Computed values

compound, symmetry, case, method, remark, substitutional energy [eV]
keithconnite (Pd20Te7), -, "nickel at the palladium position (site 3 of 4), 1 in 20", DFT (r2SCAN), -, 0.77
Cu3Au-type Ni3Sn, -, "vanadium at the tin position, 1 in 8", DFT (r2SCAN), -, -0.27
Al4GePt3Sr2, P-4m2, "gallium at the germanium position, 1 in 4", DFT-PBEsol, doubtful, -0.01
molybdenum mononitride, P3m1, "zinc at the molybdenum position, 1 in 18", DFT-PBEsol, -, 0.77